First-principles data

At the DFT-r2SCAN level, orthorhombic ZnHf7 in #42 shows a formation enthalpy of 0.0 eV per atom. At the DFT-r2SCAN level, rhombohedral Y2CaGe in #166 shows a calculated energy gap of 0.0 eV. At the DFT-r2SCAN level, cubic Cd3Y in #221 shows an energy width of the hyperbolic regime of 0.00 eV, a C* of 6, a L* of 80, a colour coordinate a* of 2, a CIELAB yellow-blue coordinate b* of 6 and a minimum plasma energy over polarizations of 6.14 eV. At the r2SCAN+D4 level, Y2CI2 in P-3m1 shows a formation enthalpy of -1.2 eV per atom.